First-principles data

compound	space group	functional	σ_abs/V for a small spherical nanoparticle in water at λ = 400–700 nm [μm²/μm³]	σ_abs/V for a small spherical nanoparticle in water at λ = 700–1350 nm [μm²/μm³]
Ni6GaGe	Fm-3m	DFT (r2SCAN)	17	2.6
Sr3Au3Zn8	C2/m	DFT (r2SCAN)	20	3.9
Pd3Au7	C2/m	DFT (r2SCAN)	20	5.4
CaRh2	P63/mmc	DFT (r2SCAN)	15	4.2
YCuGa	C2/m	DFT (r2SCAN)	22	5.9
NiPtBi	P-3m1	r2SCAN+rVV10	15	4.0
Ni6RhPd	P4/mmm	DFT (r2SCAN)	13	3.2
LaMgCuAg	F-43m	DFT (r2SCAN)	24	6.6
HfZrO	P3m1	DFT (r2SCAN)	17	4.9
LaPtBi	P6_3mc	r2SCAN+rVV10	14	2.9
Ta4CuB	P4/mcc	DFT (r2SCAN)	14	4.2
perovskite CaPdH3	Pm-3m	DFT (r2SCAN)	47	5.7